Crystal & System & Theory & Remark & E$_{act}$ (adsorbed reactants → TS) [eV] & Saddle-point energy relative to the separated-reactant asymptote [eV] & Reverse activation barrier [eV] \\
\hline
amorphous SiO2 with 4.1 OH per nm² & etch step (*O)2Si(OH)2 + HF(g) → (*O)SiF(OH)2 + *OH (HF breaking the Si-O back bond; once the site has reacted with 1 H2O), at the Si that starts bonded to O at 1.61, O at 1.63, O at 1.63 and O at 1.63 Å, whose 1.63 Å bond breaks, 1.45 nm² cell & HSE06-D3(BJ)//r²SCAN+rVV10 & r2SCAN+rVV10 missed its lab check on barriers; one patch of a glass that a learned potential made; one site of one small amorphous model; the surface is metastable, as it has a lower form & 1.35 & 0.79 & 1.12 \\